Computed values

According to r²SCAN, Tl₂KAsO₄ in I-42m has a cell volume per atom of 19.6 Å3/atom.